First-principles data

At the PET-MAD-S 1.6 (machine-learned potential) level, rock salt CaSe (+1.2% uniaxial strain along [111]) shows a strain energy of 0.848 meV atom⁻¹ and a uniaxial normal stress (compression negative) of 0.878 GPa.
At the MACE-MPA-0 (machine-learned potential) level, Mg₂ZnHgSTe₃ [Pmm2] (+1% biaxial strain in the (001) plane, other dimensions held) shows a strain energy of 1.574 meV atom⁻¹ and an average in-plane stress (tensile positive) of 0.794 GPa.
According to GGA-PBEsol, Cd₂PI [P3m1] (+3% uniaxial strain along [11-20], other dimensions held) has a strain energy of 5.021 meV atom⁻¹ and a uniaxial normal stress (compression negative) of 1.889 GPa.
According to PET-OMat-S (machine-learned potential), a sheet of WSSe (+2% biaxial strain in its plane) has a strain energy of 11.25 meV atom⁻¹ and an avg. in-plane σ_2D (tension > 0) of 2.856 N/m.
According to PET-OMat-S (machine-learned potential), HfMoSi₂C₄ [P3m1] (-3% biaxial strain in the (0001) plane) has a strain energy of 26.93 meV atom⁻¹ and an average in-plane stress (tensile positive) of -12.11 GPa.
At the GGA-PBE level, Al4PAs3 [Pmm2] (+3% biaxial strain in the (001) plane) shows a strain energy of 13.39 meV atom⁻¹ and an average in-plane stress (tensile positive) of 3.036 GPa.
At the GGA-PBE level, BaSrTi₂O₆ [Fm3̄m] (+1.6% uniaxial strain along [001]) shows a strain energy of 2.263 meV atom⁻¹ and a uniaxial normal stress (compression negative) of 3.584 GPa.
At the LAK level, InGaAsSb [Pmm2] (+1.5% biaxial strain in the (001) plane) shows a strain energy of 3.200 meV atom⁻¹ and an average in-plane stress (tensile positive) of 0.955 GPa.
According to PET-OMat-S (machine-learned potential), FeCoNi₂B₄ [Pmm2] (+3% shear strain between [100] and [010]) has a strain energy of 3.343 meV atom⁻¹ and a stress in shear of 4.561 GPa.
According to PET-OMat-S (machine-learned potential), GeSi₂C₂Sn [Cm] (+1.5% biaxial strain in the (100) plane, other dimensions held) has a strain energy of 5.971 meV atom⁻¹ and an average in-plane stress (tensile positive) of 4.025 GPa.
At the LDA level, Pb₄SeTe₃ [R3̄m] (+1.2% biaxial strain in the (0001) plane) shows a strain energy of 1.860 meV atom⁻¹ and an average in-plane stress (tensile positive) of 0.802 GPa.
At the PET-OMAD-S (machine-learned potential) level, MgIr₂O₄ [Fd3̄m] (+3% biaxial strain in the (001) plane) shows a strain energy of 12.15 meV atom⁻¹ and an average in-plane stress (tensile positive) of 5.027 GPa.